Calculated properties

Y2CuO4 (I4/mmm), on the lattice of Ce2CuO4 by MACE-MPA-0 (machine-learned potential) => bulk modulus 121 GPa
K<sub>4</sub>AuI<sub>2</sub>Cl (Imma) by PET-OMAD-S (machine-learned potential) => bulk modulus 14 GPa
Ta2CoMo6 (C2/m) by PET-OMat-S (machine-learned potential) => bulk modulus 219 GPa
Ni<sub>7</sub>SnAl<sub>4</sub> (P-3m1) by PBEsol => bulk modulus 165 GPa
NbHfPt<sub>2</sub>Se<sub>8</sub> (C2/m) by rVV10 => bulk modulus 42 GPa
Sc<sub>4</sub>SnTe<sub>3</sub> (Pm-3m), in the Sc<sub>4</sub>GeTe<sub>3</sub> lattice by GAM => bulk modulus 65 GPa
Sr<sub>4</sub>Pd<sub>2</sub>Au (R3m), R3m-type order, 75% pairs of dissimilar atoms by PET-OMat-S (machine-learned potential) => bulk modulus 31 GPa
NaBiHf2O6 (C2/m) by PBEsol => bulk modulus 48 GPa
Sc<sub>2</sub>Pd<sub>11</sub>AuIn<sub>2</sub> (I4/mmm) by PET-OMat-S (machine-learned potential) => bulk modulus 139 GPa
Sr4AsBr5 (C2/m) by PET-MAD-S 1.6 (machine-learned potential) => bulk modulus 19 GPa
Sc5Ni4Ga (P4/mmm) by PET-OMat-S (machine-learned potential) => bulk modulus 99 GPa
AuNaS (Cmcm) by PBEsol => bulk modulus 22 GPa